Within r2SCAN meta-GGA, Mg2Ag5Ga4 (No. 71) is found to have an unscreened Drude plasma energy of 5.70 eV, a minimum unscreened plasma energy over polarizations of 4.88 eV, a lowest volume plasmon energy E_p of 10.04 eV, a plasmonic quality factor −ε_1/ε_2 at 633 nm of 0.53, a solar absorptance of an opaque sample of 28 % and a light transmittance τ_v of a 10 nm layer of 19 %.
Within r2SCAN meta-GGA, Ho4CoCd (F-43m) is found to have an unscreened Drude plasma energy of 1.71 eV, a lowest volume plasmon energy E_p of 12.41 eV, a plasmonic quality factor −ε_1/ε_2 at 633 nm of 0.01, a solar absorptance of an opaque sample of 41 %, a light transmittance τ_v of a 10 nm layer of 22 % and an avg. Im ε_inter for λ from 800 to 2500 nm of 40.
Within r2SCAN meta-GGA, Nb4SnC2Sb (P-6m2) is found to have an unscreened Drude plasma energy of 4.93 eV, a minimum unscreened plasma energy over polarizations of 3.94 eV, a lowest volume plasmon energy E_p of 18.90 eV, a plasmonic quality factor −ε_1/ε_2 at 633 nm of 0.15, a solar absorptance of an opaque sample of 40 % and a light transmittance τ_v of a 10 nm layer of 26 %.
Within r2SCAN meta-GGA, Ag4InBi (No. 216) is found to have an unscreened Drude plasma energy of 5.78 eV, a lowest volume plasmon energy E_p of 9.70 eV, a plasmonic quality factor −ε_1/ε_2 at 633 nm of 0.28, a solar absorptance of an opaque sample of 29 %, a light transmittance τ_v of a 10 nm layer of 18 % and an avg. Im ε_inter for λ from 800 to 2500 nm of 46.
Within r²SCAN+rVV10, BaAu2AlSe4 (No. 23) is found to have an unscreened Drude plasma energy of 2.18 eV, a minimum unscreened plasma energy over polarizations of 2.13 eV, a lowest volume plasmon energy E_p of 13.59 eV, a solar absorptance of an opaque sample of 74 %, a light transmittance τ_v of a 10 nm layer of 71 % and a spectral width of the hyperbolic regime of 0.00 eV.
Within r2SCAN meta-GGA, HoPd2Si2 (No. 139) is found to have an unscreened Drude plasma energy of 5.60 eV, a minimum unscreened plasma energy over polarizations of 4.78 eV, a lowest volume plasmon energy E_p of 16.31 eV, a plasmonic quality factor −ε_1/ε_2 at 633 nm of 0.46, a solar absorptance of an opaque sample of 39 % and a light transmittance τ_v of a 10 nm layer of 42 %.
Pd8AuGe2 (No. 71) was studied in r2SCAN meta-GGA, where its unscreened Drude plasma energy equals 4.48 eV, its minimum unscreened plasma energy over polarizations equals 4.11 eV, its plasmonic quality factor −ε_1/ε_2 at 633 nm equals 0.52, its solar absorptance of an opaque sample equals 34 %, its light transmittance τ_v of a 10 nm layer equals 26 % and its spectral width of the hyperbolic regime equals 0.00 eV.
Sr2Pt4Zn3Ga (No. 115) was studied in r2SCAN meta-GGA, where its unscreened Drude plasma energy equals 4.27 eV, its minimum unscreened plasma energy over polarizations equals 3.20 eV, its lowest volume plasmon energy E_p equals 11.51 eV, its plasmonic quality factor −ε_1/ε_2 at 633 nm equals 0.51, its solar absorptance of an opaque sample equals 36 % and its light transmittance τ_v of a 10 nm layer equals 29 %.